Calculated properties

chalcopyrite AgAlS$_2$; G0W0 with the Wannier-Mott model (from r²SCAN) (remark: with the Wannier-Mott model standing in for that equation); calculated optical energy gap from BSE on top of G0W0 3.40 eV; vs measured: band gap = 3.13 eV (chalcopyrite)
silver copper chloride (AgCu$_3$Cl$_4$) [No. 121]; HSEsol; net spin moment 0.0 μB per atom